Simulation summary

With PBEsol, we obtain for ordered Ge₀.₁₂₅Si₀.₈₇₅ (space group Pmm2, no. 25) a bulk modulus K of 91 GPa.
Calculations on 3C-SiC (space group F-43m) (+2.4% uniaxial strain along [001]) with GLLB-SC yield a m_e* of 0.31 mₑ. As measured, unstrained SiC (zincblende, F-43m) has an electron mass of 0.31 m_e.
With SevenNet-l3i5 (machine-learned potential), we obtain for CCr₄N₄Ti (space group P3m1, no. 156) (remark: without LO-TO splitting) a highest Γ-point phonon frequency of 813 cm^-1.
Calculations on Hf₃S₈Sn (space group P4̄m2, no. 115) with MACE-MPA-0 (machine-learned potential) yield a volume of 21 Å3/atom.
With PBE+U, we obtain for Bi₂O₁₂Pb₇V (space group C2, no. 5) a largest single-site spin moment (m_max) of 0.970 μ_B.
Calculations on Cr₃Ga (space group Pm3̄n, no. 223) with PBE yield a density of states within about 0.2 eV of the Fermi energy of 0.700 states/eV per atom.
Calculations on CaCoPdSb₂ (space group P4̄m2, no. 115) with PBE yield a density of states within about 0.4 eV of the Fermi energy of 0.736 states/eV per atom and a largest single-site spin moment (m_max) of 1.132 μ_B.
Calculations on L10 NiPt with PBEsol yield a lowest zone-center optical phonon frequency (negative if imaginary) of 184.9 cm^-1.
Calculations on GeIrPd (space group P4/nmm, no. 129) with PBE (remark: without LO-TO splitting) yield a highest Γ-point phonon frequency of 271 cm^-1.
Calculations on Pt3S2Se4 (space group Cm) (+2% uniaxial strain along [001]) with GFN1-xTB (tight binding) (remark: doubtful: it relaxed to a cell whose proportions differ from the given one's by over 8%) yield a density of states within about 0.2 eV of the Fermi energy of 0.072 states/eV per atom, an E(ε) − E(0) of 0.095 meV per atom and a uniaxial stress σ (positive in tension) of 0.078 GPa.
With r2SCAN, we obtain for CuNi (space group P-6m2) (at 5 GPa) (remark: doubtful) a density of states within about 0.2 eV of the Fermi energy of 0.766 states/eV per atom, a spin polarization ratio near the Fermi energy of -48.31 % and a largest single-site spin moment (m_max) of 0.343 μ_B.
With PBEsol, we obtain for Al₂As₄Ga₃InP₂ (space group P1, no. 1) an energy measured from that of the P1 ordering with an unlike-pair fraction of 50% of 1.580 meV per atom.
Calculations on normal spinel magnesium orthostannate with HSE06@PBE yield a calculated minimum vertical band gap of 3.709 eV.
Calculations on ordered Si₀.₅Ge₀.₅ (space group Pmma, no. 51) (-0.8% uniaxial strain along [001]) with PBEsol yield a largest Ge–ligand distance in the first coordination shell of 2.439 angstrom and a mean lateral strain ε_lat of 0.228 %.
Calculations on Al₂Mg (space group Fd3̄m, no. 227) (-0.75% biaxial strain in the (001) plane) with PBEsol yield a density of 2.357 g/cm^3, a mean distance to the closest neighbouring atom of 2.833 angstrom, a shortest bond length from Mg to its first coordination sphere of 3.144 angstrom, a largest Mg–ligand distance in the first coordination shell of 3.296 angstrom and a strain along the (001) plane normal of 0.841 %.
With r2SCAN, we obtain for ordered Ga₀.₅Al₀.₅N (space group P3m1, no. 156) a ΔE relative to C2/m of -194.8 meV per atom.
With PBE, we obtain for LiAgGa2 (space group Fm-3m) an E_form of -0.2 eV/atom.
With r2SCAN, we obtain for Ba₃Cr₂F₂O₅ (space group I4/mmm, no. 139) a largest single-site spin moment (m_max) of 2.750 μ_B.
With optB88-vdW, we obtain for NbTaC2 (space group R-3m) a density of states within about 0.2 eV of the Fermi energy of 0.340 states/eV per atom and a mean Fermi velocity ⟨v_F⟩ of 7.208 10⁵ m/s.
With PBE0@PBE, we obtain for alpha-cristobalite silica a calculated band-gap energy of 8.2 eV. Experimentally, SiO2 (amorphous, fused silica) has a band gap of 9.0 eV (298 K).
With PBEsol, we obtain for copper indium diselenide (CuInSe₂) (space group P3m1, no. 156) (+2% biaxial strain in the (0001) plane, other dimensions held) a lowest zone-center optical phonon frequency (negative if imaginary) of 35.80 cm^-1.
Calculations on W3MoS8 (space group Imm2) (+1.6% biaxial strain in the (010) plane) with GFN1-xTB (tight binding) yield a hole conductivity effective mass (directional harmonic mean) of 0.924 mₑ.
Calculations on ordered KTa₀.₅Nb₀.₅O₃ (space group P4/mmm, no. 123) with LDA yield an E_form of -2.9 eV/atom.
Calculations on Cd₃SeTe₂ (space group C222, no. 21) with LDA yield a volume of 27 Å3/atom.
Calculations on selenium (Se) (space group Pm3̄m, no. 221) (started as R-3m) with r2SCAN+D4 yield a bulk modulus K of 80 GPa. Measurements on Se (P3121) find a bulk modulus of 9 GPa.
Calculations on ordered Mg₀.₅Zn₀.₅S₀.₅Se₀.₅ (space group R3m, no. 160) with HSE06@PBE yield a calculated minimum vertical band gap of 1.884 eV.
Calculations on GeSi3 (space group P-4m2) with PBE yield a calculated band-gap energy of 0.4 eV.
With PBEsol, we obtain for double perovskite AgAsCl₆Cs₂ a calculated minimum vertical band gap of 2.242 eV.
Calculations on ordered Sc₀.₅Ga₀.₅N (space group P4̄m2, no. 115) (+4.5% uniaxial strain along [100], other dimensions held) with PBEsol yield a hole conductivity effective mass (directional harmonic mean) of 1.323 mₑ, an E(ε) − E(0) of 20.34 meV per atom and a uniaxial stress σ (positive in tension) of 11.01 GPa.
Calculations on pyrargyrite (silver thioantimonite) (at 1 GPa) with PBE yield a m_e* of 0.42 mₑ.
Calculations on Fe₄GdSc (space group F4̄3m, no. 216) (at 6 GPa) with PBEsol (remark: not the ground state) yield a volume of 14 Å3/atom.
Calculations on ZrTiO4 (space group Pmma) (+1.5% uniaxial strain along [010]) with PBEsol yield a volume of 13 Å3/atom.